First-principles data

MPB, on r2SCAN with the gap of G0W0@r2SCAN gives Y$_4$Zr$_3$O$_{12}$ in P-1, triclinic (gap: G0W0, wavelength: 450, height: 90) a least pitch of two waveguides at 450 nm of 844 nm.

MPB, on r2SCAN with the gap of G0W0@r2SCAN gives scheelite-type barium tungstate (gap: G0W0, wavelength: 450, height: 90) a least pitch of two waveguides at 450 nm of 1057 nm.

MPB, on r2SCAN with the gap of HSE06 predicts that wolframite-type scandium niobate has a least pitch of two waveguides at 450 nm of 629 nm.

MPB, on r2SCAN with the gap of HSE06 predicts that wolframite-type MgWO4 in P2/c has a least pitch of two waveguides at 450 nm of 669 nm.

MPB, on r2SCAN with the gap of HSE06 predicts that tungsten bronze barium sodium niobate in P4bm, tetragonal has a least pitch of two waveguides at 450 nm of 634 nm.

MPB, on r2SCAN with the gap of HSE06 gives Ba5Ta4O15 in P-3m1 a least pitch of two waveguides at 450 nm of 715 nm.

MPB, on r2SCAN with the gap of HSE06 gives Ba$_3$MoO$_6$ in Fm-3m, cubic a least pitch of two waveguides at 450 nm of 659 nm.

MPB, on r2SCAN with the gap of HSE06 gives monoclinic Ba$_2$BiTaO$_6$ a least pitch of two waveguides at 450 nm of 611 nm.

MPB, on r2SCAN with the gap of HSE06 predicts that CaFe2O4-type strontium yttrium oxide has a least pitch of two waveguides at 450 nm of 894 nm.

MPB, on r2SCAN with the gap of G0W0@r2SCAN gives hexagonal yttrium indium oxide in P6$_3$cm, hexagonal (gap: G0W0, wavelength: 450, height: 90) a least pitch of two waveguides at 450 nm of 879 nm.

MPB, on r2SCAN with the gap of HSE06 gives Mg3WO6 in P21/c a least pitch of two waveguides at 450 nm of 696 nm.

MPB, on r2SCAN with the gap of HSE06 gives Mg$_2$WO$_5$ in Cmcm, orthorhombic a least pitch of two waveguides at 450 nm of 735 nm.